DFT results

According to DFT-PBE, a (001)-oriented slab of Co2CuNi2 (~12 Å thick, indexed on the ordered crystal's axes, outermost Co replaced by Pt) has an electronic density of states near the Fermi level (within about 0.2 eV) of 1.340 states/eV per atom, a spin polarization near EF of -52.27 % and a max. atomic spin moment ms of 1.664 Bohr magnetons.